First-principles data

Mg2AsP7 (P1) by PBEsol (remark: doubtful: the gap is so narrow that the bands may be inverted) => m$_{e}$* 0.37 m_e
CdHg2Zn2Te5 (Imm2) by LDA (remark: doubtful: it includes the strain energy of another functional's geometry) => formation energy per atom -0.28 eV atom⁻¹
Mg$_{2}$AgAlSe$_{4}$ (#121), +2.4% (001) biaxial strain by PBEsol => static dielectric constant 8.4
Mn$_{2}$RhIn (#216), in the Mn$_{2}$CoIn lattice by mBEEF => electronic DOS in a window of about ±0.2 eV centered on the Fermi energy 0.297 states/eV per atom, mean Fermi speed 6.307 10⁵ m/s, spin polarisation near the Fermi level 40.66 %, maximum local spin moment 3.916 μB
Mo$_{2}$ZrN (#65), in the Hf$_{2}$ZrN lattice by r2SCAN => electronic DOS in a window of about ±0.2 eV centered on the Fermi energy 0.959 states/eV per atom, mean Fermi speed 2.889 10⁵ m/s
HgZn$_{3}$Se$_{2}$Te$_{2}$ (#160) by HSEsol => calculated minimum direct band gap 0.436 eV
SrCaO$_{2}$ (#123) by r²SCAN+D3(BJ)-ATM => volume per atom 15.4 Å³/atom
SrRuHgH$_{6}$ (#160) by PET-OMat-S+D3(BJ) (machine-learned potential) => volume per atom 11.0 Å³/atom
Ca2Ge4AsP3 (Pm), +6.75% shear strain between [010] and [001] by r²SCAN+rVV10 (remark: without LO-TO splitting) => highest optical phonon frequency at Γ 324 cm^-1
ZnN$_{6}$ (#5), +2% [100] uniaxial strain by PBEsol => ΔE vs. the undeformed cell 0.365 meV per atom, σ (uniaxial, tension positive) 0.429 GPa
CaSiN$_{2}$ (#122) by PBEsol => hole effective mass (harmonic mean over directions) 1.272 m_e, G$_{VRH}$ 78.10 GPa, VRH Young's modulus 198.2 GPa, second-order elastic constant C$_{11}$ 346.8 GPa, second-order elastic constant C$_{12}$ 72.28 GPa
MgHfSiO$_{5}$ (#9), under an applied pressure of 4 GPa by r2SCAN => lowest zone-center optical phonon frequency (negative if imaginary) 77.04 cm^-1, mean high-frequency relative permittivity 3.204, polarization-averaged long-wavelength refractive index 1.790
PtHgS2 (P3m1) by MACE-MPA-0 (machine-learned potential) (remark: doubtful: it relaxed to a cell whose proportions differ from the given one's by over 8%; without LO-TO splitting) => highest optical phonon frequency at Γ 327 cm^-1
ZnGeO$_{3}$ (#51) by r²SCAN+rVV10 => lowest zone-center optical phonon frequency (negative if imaginary) -35.80 cm^-1
PdAl$_{2}$ (#189) by r2SCAN => volume per atom 15.0 Å³/atom
In$_{2}$CuAg (#6) by HISS => electronic DOS in a window of about ±0.2 eV centered on the Fermi energy 0.287 states/eV per atom
Al (#191) by r2SCAN => lowest zone-center optical phonon frequency (negative if imaginary) -89.98 cm^-1
Sr3MgCo2O6 (C2) by rev-vdW-DF2 (remark: not the ground state; doubtful: the gap is so narrow that the bands may be crossed or inverted) => calculated band-gap energy 0.07 eV
YScAl$_{2}$N$_{4}$ (#12), +1.2% (010) biaxial strain by r2SCAN (remark: without LO-TO splitting) => highest optical phonon frequency at Γ 679 cm^-1
Cu3AsS4 (P-43m), +2.4% biaxial strain in the (001) plane, other dimensions held by PET-OMAD-S (machine-learned potential) => ΔE vs. the undeformed cell 10.39 meV per atom, average in-plane normal stress (+ tensile, − compressive) 3.706 GPa
TaW3Mo4 (Pmmm), +0.75% biaxial strain in the (100) plane by EAM (force field) => ΔE vs. the undeformed cell 2.662 meV per atom, average in-plane normal stress (+ tensile, − compressive) 3.517 GPa
ZnCd$_{5}$O$_{6}$ (#157) by r²SCAN+rVV10 => formation energy per atom -1.27 eV atom⁻¹
BeCd$_{3}$SeTe$_{3}$ (#38) by PBEsol => shear sound speed (polycrystalline) 1.776 km s⁻¹, elastic Debye temperature θ$_{D}$ 192.2 K
wurtsalt ZnZrN$_{2}$ (#156) by LC-ωPBE => calculated band-gap energy 8.13 eV
NiIn (#194) by SevenNet-l3i5 (machine-learned potential) => Γ-point frequency of the computational cell's topmost phonon branch 213.6 cm^-1
CaLaIr (#156) by PBEsol => volume per atom 31.7 Å³/atom
Cu$_{2}$TeBr$_{6}$ (#148), uniaxially strained by +2.4% along [1$\bar{1}$00], zero transverse strain by rev-vdW-DF2 => calculated minimum direct band gap 0.937 eV
V$_{3}$InO$_{6}$ (#146) by MACE-MPA-0 (machine-learned potential) => bulk elastic modulus 186 GPa
Cd$_{2}$Zn$_{3}$STe$_{4}$ (#160) by HSE06 => calculated band-gap energy 1.06 eV
α-MoB, +1.6% (100) biaxial strain by HSE12 => electronic DOS in a window of about ±0.2 eV centered on the Fermi energy 0.243 states/eV per atom, ΔE vs. the undeformed cell 11.22 meV per atom, average in-plane normal stress (+ tensile, − compressive) 10.93 GPa
Mg2PN3 (Cmc21) by r2SCAN (remark: without LO-TO splitting) => highest optical phonon frequency at Γ 1003 cm^-1
VF$_{5}$ (#85), under an applied pressure of 1.5 GPa by vdW-DF2 (remark: without LO-TO splitting) => highest optical phonon frequency at Γ 736 cm^-1